zinc-blende SiGe by r²SCAN => volume 21.4 Å³/atom
15R-SiC, (0001) plane strained biaxially by -1% by AM05 => hole mass (harmonic mean over directions) 0.728 m_e [experiment: unstrained SiC (6H, P63mc): hole mass 1 m_e]